formula  symmetry  functional  remark  ω<sub>max</sub>(Γ) [cm-1]
YCoSb2  P4/nmm  GGA-PBEsol  without LO-TO splitting  232
Rh<sub>2</sub>AgSn<sub>4</sub>  R-3m  GGA-PBEsol  without LO-TO splitting  195